Simulation summary

At the r²SCAN level, TiPd4Au (Cmme, orthorhombic) shows a field gradient Vzz (Au) of -17.2 ×10²¹ V/m² and a field gradient's asymmetry (Au) of 0.55.
At the r²SCAN level, Sc3PtAg2 (Cmmm, orthorhombic) shows a field gradient Vzz (Pt) of 3.76 ×10²¹ V/m² and a field gradient's asymmetry (Pt) of 0.00.
According to r2SCAN+rVV10, La2AuSe (Cmcm, orthorhombic) has a field gradient Vzz (Au) of -30.3 ×10²¹ V/m², a field gradient's asymmetry (Au) of 0.75, a quadrupole coupling size (Au) of 401 MHz and a highest NQR line (Au) of 219 MHz.
According to r2SCAN+rVV10, HgAuF5 (P-1, triclinic) has a field gradient Vzz (Hg) of -27.8 ×10²¹ V/m², a field gradient's asymmetry (Hg) of 0.14, a quadrupole coupling size (Hg) of 260 MHz, a highest NQR line (Hg) of 131 MHz, a field gradient Vzz (Au) of -15.0 ×10²¹ V/m² and a field gradient's asymmetry (Au) of 0.54.
According to r2SCAN+rVV10, Cs3AuS2 (R-3c) has a field gradient Vzz (Au) of -60.8 ×10²¹ V/m² and a field gradient's asymmetry (Au) of 0.00.
According to r²SCAN, Ca2NiIrZn (Imm2, orthorhombic) has a field gradient Vzz (Ir) of -24.7 ×10²¹ V/m², a field gradient's asymmetry (Ir) of 0.60, a quadrupole coupling size (Ir) of 487 MHz and a highest NQR line (Ir) of 258 MHz.
According to r²SCAN, Ti5Ru4Ir (P4/mmm, tetragonal) has a field gradient Vzz (Ir) of -12.1 ×10²¹ V/m², a field gradient's asymmetry (Ir) of 0.00, a quadrupole coupling size (Ir) of 239 MHz and a highest NQR line (Ir) of 120 MHz.
At the r²SCAN level, La5Mg4Al4 (I4/m, tetragonal) shows a field gradient Vzz (Mg) of 0.92 ×10²¹ V/m², a field gradient's asymmetry (Mg) of 0.20, a quadrupole coupling size (Mg) of 4.44 MHz, a highest NQR line (Mg) of 1.32 MHz, a field gradient Vzz (Al) of 1.27 ×10²¹ V/m² and a field gradient's asymmetry (Al) of 0.59.